DFT results

Formula; Space group; experimental value; Theory; Result
tetragonal Li2Ni4AlSi; P4/mmm, No. 123; -; r2SCAN meta-GGA; V/N 10.7 Å³/atom
orthorhombic CsH; Cmcm, No. 63; CsH (rock salt, Fm-3m): density 3.41 g/cm³ (X-ray density); r2SCAN meta-GGA; "mass density 3.73 g/cc; energy relative to competing phases 23 meV per atom"